DFT (r2SCAN) gives a (10$\bar{1}$0)-oriented surface of Ti$_{3}$ZnN (P6$_{3}$/mmc) (9.8 Å thick film) a surface energy of 2.1 J/m².
DFT-PBEsol gives a (100)-oriented surface of Zr$_{4}$RhGa (I422) (9.9 Å thick film) a surface energy of 2.0 J/m².